1. rhenium palladium phosphide (RePdP2) (space group P2/m): r2SCAN+rVV10 magnetic moment 0.00 μ_B/atom
2. BaGeO2(SO4) (space group P21): r2SCAN magnetic moment 0.00 μ_B/atom
3. La2NiSnS6 (space group P-3m1): r2SCAN+rVV10 magnetic moment 0.00 μ_B/atom
4. hafnium dinitrate oxide (space group Pnma): r2SCAN+rVV10 magnetic moment 0.00 μ_B/atom
5. molybdenum manganese antimonide (MoMnSb2) (space group P-3m1): r2SCAN+rVV10 magnetic moment 0.47 μ_B/atom
6. AgAsSe3 (space group C2): r2SCAN+rVV10 magnetic moment 0.00 μ_B/atom
7. platinum gold chromium oxide (PtAu2CrO6) (space group Imma): r2SCAN+U (remark: the magnetic order is undecided) magnetic moment 0.24 μ_B/atom
8. Zr2Cr3Si5 (space group Fmmm): r2SCAN magnetic moment 0.36 μ_B/atom
9. Sr3NiZn2Sb4 (space group R-3m): r2SCAN (remark: the magnetic order is undecided) magnetic moment 0.12 μ_B/atom
10. Zr3BN5 (space group Pbam): r2SCAN magnetic moment 0.00 μ_B/atom
11. ZnCrTiSe3S (space group Cmcm): r2SCAN+rVV10 magnetic moment 0.50 μ_B/atom
12. GeV2N4 (space group Fd-3m): PBEsol (remark: the magnetic order is undecided) magnetic moment 0.09 μ_B/atom
13. TiCO3 (space group R-3c): r2SCAN+U+rVV10 magnetic moment 0.00 μ_B/atom
14. NdNi2SbO6 (space group Pnma): r2SCAN+U+rVV10 (remark: 4f moments left out) magnetic moment 0.00 μ_B/atom
15. ZrTaV2Se6 (space group R-3): r2SCAN+rVV10 magnetic moment 0.00 μ_B/atom
16. Cd6GaCr16GeAsS31 (space group Cm): r2SCAN magnetic moment 0.86 μ_B/atom
17. intermetallic CaLa3Mg5 (space group Immm): r2SCAN (remark: the magnetic order is undecided) magnetic moment 0.10 μ_B/atom
18. yttrium titanium oxide (YTi2O5) (space group Cc): r2SCAN+U magnetic moment 0.00 μ_B/atom
19. Sn2TaO6 (space group Pnna): r2SCAN+rVV10 magnetic moment 0.00 μ_B/atom
20. thorium manganese gallium germanide (ThMn2GaGe) (space group I4mm): r2SCAN magnetic moment 0.00 μ_B/atom
21. InCr2W2O3F9 (space group R32): r2SCAN+U magnetic moment 0.00 μ_B/atom
22. scandium titanium oxide (ScTi2O5) (space group Cc): r2SCAN+U magnetic moment 0.12 μ_B/atom
23. vanadium iron gallium germanide (V5Fe10Ga4Ge) (space group I4/m): r2SCAN magnetic moment 0.00 μ_B/atom
24. BaFe2O4 (space group Cmc21): r2SCAN magnetic moment 0.00 μ_B/atom
25. AlGe2N3 (space group Pmn21): r2SCAN+rVV10 magnetic moment 0.00 μ_B/atom
26. intermetallic MnFe5 (space group P6/mmm): r2SCAN magnetic moment 2.93 μ_B/atom
27. BeMnAl2O6 (space group P21/c): HSE06 magnetic moment 0.00 μ_B/atom
28. intermetallic Pt2CuGa (space group I4/mmm): r2SCAN magnetic moment 0.00 μ_B/atom
29. intermetallic Fe2Ni2Ir (space group Pmma): r2SCAN magnetic moment 1.74 μ_B/atom
30. Ba2LaAg2 (space group Cmcm): r2SCAN magnetic moment 0.00 μ_B/atom
31. YC3N5 (space group P-1): r2SCAN+rVV10 magnetic moment 0.00 μ_B/atom
32. potassium cyanide (space group R3m): r2SCAN magnetic moment 0.00 μ_B/atom